| Compound | Space group | System | Functional | Remark | Result |
|---|---|---|---|---|---|
| HfPt2O6 | P-31m | - | SCAN | - | calculated lowest direct band-gap energy E_dir 2.142 eV |
| NaLiPdF6 | P312 | - | DFT-HSE06 | - | calculated lowest direct band-gap energy E_dir 4.466 eV |
| In3Al2P3Sb2 | R3m | on the lattice of In3Al2As3Sb2 | HISS | - | calculated lowest direct band-gap energy E_dir 0.347 eV |
| HfGeO4 (hafnium germanate) | I-4m2 | - | M11 | - | calculated lowest direct band-gap energy E_dir 10.98 eV |
| Ag2TeBr6 | R-3 | on the lattice of Ag2TeCl6 | HSE06+D3(BJ) | - | calculated lowest direct band-gap energy E_dir 2.710 eV |
| half-Heusler titanium cobalt antimonide | F-43m | - | DFT (LDA) | - | calculated lowest direct band-gap energy E_dir 1.786 eV |
| Be2HgZnSe4 | Cm | - | HISS | - | calculated lowest direct band-gap energy E_dir 2.452 eV |
| Mg4HfSnO8 | F-43m | - | DFT-PBEsol | - | calculated lowest direct band-gap energy E_dir 2.624 eV |
| CsMg4PAs2 | P4/mmm | +1% biaxial strain in the (100) plane | DD-PBE0 | - | calculated lowest direct band-gap energy E_dir 2.242 eV |
| In2AlGaP2Sb2 | Cm | - | DFT-HSE06 | - | calculated lowest direct band-gap energy E_dir 1.007 eV |
| RbIn2ClBr2 | I4/mmm | on the lattice of KIn2ClBr2 | evGW@r2SCAN | - | calculated lowest direct band-gap energy E_dir 2.967 eV |
| HfSiGe2O8 | C2/m | - | LAK | - | calculated lowest direct band-gap energy E_dir 3.503 eV |
| Lu2TeH4 | R-3m | - | ωB97X | - | calculated lowest direct band-gap energy E_dir 6.680 eV |
| HfZr2GeC4 | P3m1 | - | DFT-PBEsol | - | calculated lowest direct band-gap energy E_dir 0.899 eV |
| Ge3S4Se2 | P3m1 | - | HSE06+D3(BJ) | - | calculated lowest direct band-gap energy E_dir 1.300 eV; Voigt–Reuss–Hill shear modulus 30.80 GPa; isotropic Young's modulus in the Voigt–Reuss–Hill (VRH) scheme 76.00 GPa; C11 171.0 GPa; C12 46.11 GPa; C13 13.47 GPa |
| CuAuIn2S4 | I-4 | - | LDA+SOC | doubtful: the gap is so narrow that the bands may be crossed or inverted | calculated lowest direct band-gap energy E_dir 0.082 eV |
| In2SeS | Cm | -2% uniaxial strain along [010] | r2SCAN+D4 | - | calculated lowest direct band-gap energy E_dir 1.892 eV |
| Mg4SSe3 | Pm-3m | at 3 GPa | DD-PBE0 | - | calculated lowest direct band-gap energy E_dir 2.975 eV |
| Tl3VSe4 | I-43m | +4.5% biaxial strain in the (111) plane, other dimensions held | DFT-r2SCAN | - | calculated lowest direct band-gap energy E_dir 1.789 eV |
| AlBP2 | Pmn21 | +2.4% uniaxial strain along [001] | DFT (LDA) | - | calculated lowest direct band-gap energy E_dir 0.608 eV |
| B4PSb3 | R3m | - | DFT-HSE06 | - | calculated lowest direct band-gap energy E_dir 1.462 eV |
| MgSc2GeO6 | R3 | on the lattice of MgSc2SnO6 | evGW0@r2SCAN | - | calculated lowest direct band-gap energy E_dir 6.314 eV |
| NaAlSe2 | I4/mcm | - | optB88-vdW | - | calculated lowest direct band-gap energy E_dir 2.561 eV |
| CrF6 (chromium(VI) fluoride) | R-3 | - | DFT (LDA) | - | calculated lowest direct band-gap energy E_dir 1.897 eV |
| HgZn4Se4Te | Imm2 | - | DFT-HSE06 | - | calculated lowest direct band-gap energy E_dir 1.375 eV |
| Li4CaBi2 | R-3m | - | DFT-r2SCAN | - | calculated lowest direct band-gap energy E_dir 1.540 eV |
| SrBaTi2N4 | P4mm | - | DFT-HSE06 | - | calculated lowest direct band-gap energy E_dir 1.941 eV |
| Ba4SeTe3 | Pmmm | - | r2SCAN0+SOC | - | calculated lowest direct band-gap energy E_dir 2.978 eV |
| KNa4CuO2Se | P4/mmm | -1.5% uniaxial strain along [001] | HSEsol | - | calculated lowest direct band-gap energy E_dir 2.907 eV |
| SiGeO4 | P1 | at 4 GPa | DFT (LDA) | - | calculated lowest direct band-gap energy E_dir 4.519 eV |
| elpasolite Cs2LiLaCl6 | Fm-3m | - | GW (G0W0@HSE06) | - | calculated lowest direct band-gap energy E_dir 8.140 eV |
| SnGe3Te8 | P-4 | - | DFT-HSE06 | - | calculated lowest direct band-gap energy E_dir 0.506 eV |